Computed values

- Ni12ZnIn3 (#123): r2SCAN meta-GGA bare plasma frequency ω_pl 4.14 eV, root-mean-square Fermi velocity 3.60 ×10⁵ m/s, λ × ρ_0 12.4 ×10⁻¹⁶ Ω m², plasma frequency along the direction where it is lowest 3.69 eV, ω_p,max 4.34 eV, ρλ product along the best axis 11.1 ×10⁻¹⁶ Ω m²
- Ca5Mg19Si12 (#189): r2SCAN meta-GGA bare plasma frequency ω_pl 0.96 eV, root-mean-square Fermi velocity 3.01 ×10⁵ m/s, λ × ρ_0 172 ×10⁻¹⁶ Ω m², plasma frequency along the direction where it is lowest 0.70 eV, ω_p,max 1.35 eV, ρλ product along the best axis 89.2 ×10⁻¹⁶ Ω m²
- Tm2CoGe2 (#12): r2SCAN meta-GGA bare plasma frequency ω_pl 2.03 eV, root-mean-square Fermi velocity 2.54 ×10⁵ m/s, λ × ρ_0 33.9 ×10⁻¹⁶ Ω m², plasma frequency along the direction where it is lowest 1.51 eV, ω_p,max 2.63 eV, ρλ product along the best axis 21.7 ×10⁻¹⁶ Ω m²
- Ca3CuZn (#12): r2SCAN meta-GGA bare plasma frequency ω_pl 3.70 eV, root-mean-square Fermi velocity 4.46 ×10⁵ m/s, λ × ρ_0 18.0 ×10⁻¹⁶ Ω m², plasma frequency along the direction where it is lowest 2.81 eV, ω_p,max 4.37 eV, ρλ product along the best axis 13.6 ×10⁻¹⁶ Ω m²
- LiMg2Ag (#225): r2SCAN meta-GGA bare plasma frequency ω_pl 7.68 eV, root-mean-square Fermi velocity 11.4 ×10⁵ m/s, λ × ρ_0 9.68 ×10⁻¹⁶ Ω m²
- ScNiPdAl (#216): r2SCAN meta-GGA bare plasma frequency ω_pl 5.68 eV, root-mean-square Fermi velocity 6.02 ×10⁵ m/s, λ × ρ_0 9.34 ×10⁻¹⁶ Ω m²
- AgAuSn6 (R-3): r2SCAN meta-GGA bare plasma frequency ω_pl 6.78 eV, root-mean-square Fermi velocity 10.1 ×10⁵ m/s, λ × ρ_0 11.5 ×10⁻¹⁶ Ω m², plasma frequency along the direction where it is lowest 6.68 eV, ω_p,max 7.00 eV, ρλ product along the best axis 11.4 ×10⁻¹⁶ Ω m²
- La2Pd5Pt5 (#47): r2SCAN meta-GGA bare plasma frequency ω_pl 4.31 eV, root-mean-square Fermi velocity 4.13 ×10⁵ m/s, λ × ρ_0 12.4 ×10⁻¹⁶ Ω m², plasma frequency along the direction where it is lowest 3.62 eV, ω_p,max 4.88 eV, ρλ product along the best axis 9.11 ×10⁻¹⁶ Ω m²
- AgGa2Se4 (I-4): r²SCAN+rVV10 bare plasma frequency ω_pl 1.79 eV, root-mean-square Fermi velocity 1.97 ×10⁵ m/s, λ × ρ_0 34.0 ×10⁻¹⁶ Ω m², plasma frequency along the direction where it is lowest 1.72 eV, ω_p,max 1.82 eV, ρλ product along the best axis 32.1 ×10⁻¹⁶ Ω m²
- LaCoCu (#14): r2SCAN meta-GGA bare plasma frequency ω_pl 2.10 eV, root-mean-square Fermi velocity 2.13 ×10⁵ m/s, λ × ρ_0 25.8 ×10⁻¹⁶ Ω m², plasma frequency along the direction where it is lowest 1.97 eV, ω_p,max 2.17 eV, ρλ product along the best axis 24.4 ×10⁻¹⁶ Ω m²
- Ti5Bi (Cmmm): r2SCAN meta-GGA bare plasma frequency ω_pl 1.99 eV, root-mean-square Fermi velocity 1.82 ×10⁵ m/s, λ × ρ_0 24.4 ×10⁻¹⁶ Ω m², plasma frequency along the direction where it is lowest 1.48 eV, ω_p,max 2.29 eV, ρλ product along the best axis 19.6 ×10⁻¹⁶ Ω m²
- La2Al3 (#64): r2SCAN meta-GGA bare plasma frequency ω_pl 3.33 eV, root-mean-square Fermi velocity 3.91 ×10⁵ m/s, λ × ρ_0 19.0 ×10⁻¹⁶ Ω m², plasma frequency along the direction where it is lowest 2.08 eV, ω_p,max 4.53 eV, ρλ product along the best axis 11.3 ×10⁻¹⁶ Ω m²
- Ca3Pd8Zn (#160): r2SCAN meta-GGA bare plasma frequency ω_pl 3.52 eV, root-mean-square Fermi velocity 3.73 ×10⁵ m/s, λ × ρ_0 16.2 ×10⁻¹⁶ Ω m², plasma frequency along the direction where it is lowest 3.31 eV, ω_p,max 3.62 eV, ρλ product along the best axis 15.7 ×10⁻¹⁶ Ω m²
- W5Mo4Cr (#123): r2SCAN meta-GGA bare plasma frequency ω_pl 6.00 eV, root-mean-square Fermi velocity 6.13 ×10⁵ m/s, λ × ρ_0 9.06 ×10⁻¹⁶ Ω m², plasma frequency along the direction where it is lowest 5.59 eV, ω_p,max 6.19 eV, ρλ product along the best axis 8.59 ×10⁻¹⁶ Ω m²
- Ca2Au3Al5 (Cmc21): r2SCAN meta-GGA bare plasma frequency ω_pl 4.10 eV, root-mean-square Fermi velocity 6.00 ×10⁵ m/s, λ × ρ_0 18.2 ×10⁻¹⁶ Ω m², plasma frequency along the direction where it is lowest 2.28 eV, ω_p,max 5.34 eV, ρλ product along the best axis 11.2 ×10⁻¹⁶ Ω m²
- La2IrAgGe4 (#38): r2SCAN meta-GGA bare plasma frequency ω_pl 3.46 eV, root-mean-square Fermi velocity 5.60 ×10⁵ m/s, λ × ρ_0 24.4 ×10⁻¹⁶ Ω m², plasma frequency along the direction where it is lowest 2.21 eV, ω_p,max 4.04 eV, ρλ product along the best axis 18.8 ×10⁻¹⁶ Ω m²
- Ti2MnIr (#123): r2SCAN meta-GGA bare plasma frequency ω_pl 3.54 eV, root-mean-square Fermi velocity 5.88 ×10⁵ m/s, λ × ρ_0 23.5 ×10⁻¹⁶ Ω m², plasma frequency along the direction where it is lowest 3.36 eV, ω_p,max 3.63 eV, ρλ product along the best axis 22.9 ×10⁻¹⁶ Ω m²
- WFe2Be (#225): r2SCAN meta-GGA bare plasma frequency ω_pl 3.09 eV, root-mean-square Fermi velocity 3.62 ×10⁵ m/s, λ × ρ_0 19.8 ×10⁻¹⁶ Ω m²
- LaPd2Sb (#166): r2SCAN meta-GGA bare plasma frequency ω_pl 4.44 eV, root-mean-square Fermi velocity 6.97 ×10⁵ m/s, λ × ρ_0 18.0 ×10⁻¹⁶ Ω m², plasma frequency along the direction where it is lowest 3.34 eV, ω_p,max 4.90 eV, ρλ product along the best axis 15.0 ×10⁻¹⁶ Ω m²
- MgCo4B4 (P42/nmc): r2SCAN meta-GGA bare plasma frequency ω_pl 3.18 eV, root-mean-square Fermi velocity 3.16 ×10⁵ m/s, λ × ρ_0 16.1 ×10⁻¹⁶ Ω m²
- PrPdSn (P-62m): r2SCAN meta-GGA bare plasma frequency ω_pl 2.42 eV, root-mean-square Fermi velocity 4.03 ×10⁵ m/s, λ × ρ_0 34.8 ×10⁻¹⁶ Ω m², plasma frequency along the direction where it is lowest 2.06 eV, ω_p,max 3.01 eV, ρλ product along the best axis 22.4 ×10⁻¹⁶ Ω m²
- NbVSe4 (P-6m2): r²SCAN+rVV10 bare plasma frequency ω_pl 1.08 eV, root-mean-square Fermi velocity 2.10 ×10⁵ m/s, λ × ρ_0 99.5 ×10⁻¹⁶ Ω m², plasma frequency along the direction where it is lowest 0.50 eV, ω_p,max 1.28 eV, ρλ product along the best axis 72.7 ×10⁻¹⁶ Ω m²
- ordered YIn0.5Ga4.5 (#123): r2SCAN meta-GGA bare plasma frequency ω_pl 5.86 eV, root-mean-square Fermi velocity 7.93 ×10⁵ m/s, λ × ρ_0 12.0 ×10⁻¹⁶ Ω m², plasma frequency along the direction where it is lowest 5.13 eV, ω_p,max 6.20 eV, ρλ product along the best axis 11.0 ×10⁻¹⁶ Ω m²
- Cu3Au-type PaIr3: r2SCAN meta-GGA bare plasma frequency ω_pl 5.79 eV, root-mean-square Fermi velocity 7.13 ×10⁵ m/s, λ × ρ_0 10.8 ×10⁻¹⁶ Ω m²
- Sc4SnGeC (#63): r2SCAN meta-GGA bare plasma frequency ω_pl 1.07 eV, root-mean-square Fermi velocity 3.48 ×10⁵ m/s, λ × ρ_0 163 ×10⁻¹⁶ Ω m², plasma frequency along the direction where it is lowest 0.93 eV, ω_p,max 1.29 eV, ρλ product along the best axis 128 ×10⁻¹⁶ Ω m²
- CeCd2 (#191): r2SCAN meta-GGA bare plasma frequency ω_pl 3.92 eV, root-mean-square Fermi velocity 5.02 ×10⁵ m/s, λ × ρ_0 17.1 ×10⁻¹⁶ Ω m², plasma frequency along the direction where it is lowest 2.89 eV, ω_p,max 5.43 eV, ρλ product along the best axis 9.22 ×10⁻¹⁶ Ω m²
- Ce5V2O12 (#1): r²SCAN+U bare plasma frequency ω_pl 0.24 eV, root-mean-square Fermi velocity 0.20 ×10⁵ m/s, λ × ρ_0 194 ×10⁻¹⁶ Ω m², plasma frequency along the direction where it is lowest 0.07 eV, ω_p,max 0.40 eV, ρλ product along the best axis 77.2 ×10⁻¹⁶ Ω m²
- Ba6Ag2Zn (#69): r²SCAN+rVV10 bare plasma frequency ω_pl 3.00 eV, root-mean-square Fermi velocity 3.96 ×10⁵ m/s, λ × ρ_0 22.7 ×10⁻¹⁶ Ω m², plasma frequency along the direction where it is lowest 2.81 eV, ω_p,max 3.29 eV, ρλ product along the best axis 18.6 ×10⁻¹⁶ Ω m²
- Ca6Cu2Sn (#71): r2SCAN meta-GGA bare plasma frequency ω_pl 1.71 eV, root-mean-square Fermi velocity 2.68 ×10⁵ m/s, λ × ρ_0 49.2 ×10⁻¹⁶ Ω m², plasma frequency along the direction where it is lowest 1.60 eV, ω_p,max 1.77 eV, ρλ product along the best axis 44.4 ×10⁻¹⁶ Ω m²
- Ag4ZnIn (#12): r2SCAN meta-GGA bare plasma frequency ω_pl 7.47 eV, root-mean-square Fermi velocity 12.9 ×10⁵ m/s, λ × ρ_0 11.9 ×10⁻¹⁶ Ω m², plasma frequency along the direction where it is lowest 6.88 eV, ω_p,max 8.21 eV, ρλ product along the best axis 9.99 ×10⁻¹⁶ Ω m²
- FeCo6Ga5 (Cmmm): r2SCAN meta-GGA bare plasma frequency ω_pl 3.75 eV, root-mean-square Fermi velocity 4.45 ×10⁵ m/s, λ × ρ_0 16.4 ×10⁻¹⁶ Ω m², plasma frequency along the direction where it is lowest 1.27 eV, ω_p,max 4.76 eV, ρλ product along the best axis 10.0 ×10⁻¹⁶ Ω m²
- AgP2Se6 (#15): r²SCAN+rVV10 bare plasma frequency ω_pl 1.09 eV, root-mean-square Fermi velocity 1.88 ×10⁵ m/s, λ × ρ_0 83.8 ×10⁻¹⁶ Ω m², plasma frequency along the direction where it is lowest 0.79 eV, ω_p,max 1.45 eV, ρλ product along the best axis 50.7 ×10⁻¹⁶ Ω m²